HfTa2MoC3 (R3m)
functional: HSE06
N(E) within ~0.4 eV of EF: 0.170 states/eV per atom

Y2RuNiGa4 (Amm2)
functional: vdW-DF-C09
N(E) within ~0.4 eV of EF: 0.609 states/eV per atom

Ag12Zn3Al (P4/mmm), neutral Zn vacancy defect (VZn) (site 2 of 2), 32-atom cell
functional: r2SCAN
N(E) within ~0.4 eV of EF: 0.280 states/eV per atom

TiW4CN4 (Amm2), neutral C vacancy defect (VC), 50-atom cell
functional: PBEsol
N(E) within ~0.4 eV of EF: 0.400 states/eV per atom

CuAl2-type Ta2Ni, Mg dopant on a Ta site (MgTa), 1 in 16
functional: r2SCAN
N(E) within ~0.4 eV of EF: 0.845 states/eV per atom

Ba2Pd6BSb (C2/m)
functional: BEEF-vdW
remark: doubtful: the average over energy may be far from the value at the Fermi level itself, and can even change the other way
N(E) within ~0.4 eV of EF: 0.507 states/eV per atom

Fe6AlGe (P4/mmm), As substituting for Ge, 1 in 4
functional: r2SCAN
N(E) within ~0.4 eV of EF: 0.468 states/eV per atom
spin polarization around the Fermi energy: -9.31 %
total magnetization of the cell: 60.28 μ_B
largest atomic spin magnetic moment: 2.679 μ_B

Ta8Nb2C7S (Cc), far pair
functional: OFR2
N(E) within ~0.4 eV of EF: 0.364 states/eV per atom

HfTiZnGa (I-4m2), neutral Hf vacancy, 32-atom cell
functional: HSE06
N(E) within ~0.4 eV of EF: 0.534 states/eV per atom

Mg3AlB8 (P6/mmm), neutral Al-on-Mg antisite (site 1 of 2), 48-atom cell
functional: PBEsol
N(E) within ~0.4 eV of EF: 0.173 states/eV per atom

Zr2Pd9Zn (P4/mmm), Ta dopant on a Zr site (TaZr), 1 in 4
functional: r2SCAN+SOC
N(E) within ~0.4 eV of EF: 0.392 states/eV per atom

SrHf2N3 (Immm), neutral interstitial Hf (Hf_i), 30-atom cell
functional: r2SCAN
N(E) within ~0.4 eV of EF: 0.257 states/eV per atom

Mg5In (C2/m), Al dopant on a Mg site (AlMg) (site 3 of 3), 1 in 45
functional: HSE06
N(E) within ~0.4 eV of EF: 0.343 states/eV per atom

La2RhAu3Zn4 (P-4m2), neutral La-on-Zn antisite (LaZn) (site 2 of 3), 30-atom cell
functional: HSE06
N(E) within ~0.4 eV of EF: 0.495 states/eV per atom

NbFeIr2 (P4/mmm), Cr dopant on a Nb site (CrNb), 1 in 8
functional: PBEsol
remark: doubtful
N(E) within ~0.4 eV of EF: 0.793 states/eV per atom
spin polarization around the Fermi energy: -31.13 %
total magnetization of the cell: 7.269 μ_B
largest atomic spin magnetic moment: 1.357 μ_B

Ta4GaTe4Se4 (F-43m), Pb dopant on a Ga site (PbGa), 1 in 4
functional: PBEsol
N(E) within ~0.4 eV of EF: 0.606 states/eV per atom